We ran r2SCAN ΔSCF on r2SCAN+rVV10 geometries on a surface Zr atom (bonded to 6 O, and to O of the adsorbate; 1.5 Å below the adsorbate-free surface's top heavy atom) beside intact adsorbed acetic acid on hydroxyl-covered monoclinic ZrO2(-111) with a bridging OH density of 4.5 × 10¹⁴ cm⁻² (adsorbate coverage of 0.75 per nm²) (remark: its lab check passed, but had no case like this; at best metastable, as a reacted form is lower; a bond of the surface opens; less sure for a transition metal in a compound) and found that its Zr 3d5/2 CLS relative to the substrate component is 0.10 eV, its Zr 3d5/2 initial-state shift vs. the substrate line is 0.00 eV and its final-state relaxation term in BE(Zr 3d5/2) − BE(substrate Zr 3d5/2) is 0.10 eV.